{"formula": "unsupported 6-cation-layer HfO2 (-111) slab cleaved from the monoclinic P21/c phase", "case": "bare, doped with 1 La for Hf and 1 F for O per 44 Å² cell, dopants in the outermost cation layer", "xc": "LDA on r2SCAN+rVV10 geometries", "remark": "not checked against measurements", "solution energy (taking up hexagonal La2O3 and HF and giving off monoclinic HfO2 and H2O) [eV per La]": -2.529, "change in E_vac(dopant side) − E_vac(far side) due to doping [eV]": -0.95}
{"formula": "a free-standing (-111) film of 6 cation layers cut from monoclinic (P21/c) ZrO2", "case": "bare, doped with 2 La for Zr and 1 O vacancy per 44 Å² cell, dopants in the middle layers", "xc": "LDA on r2SCAN+rVV10 geometries", "remark": "not checked against measurements", "solution energy (hexagonal La2O3 consumed, monoclinic ZrO2 formed) [eV per La]": 0.757, "magnitude of the dopant-induced change in the vacuum potential step across the slab [eV]": 0.31}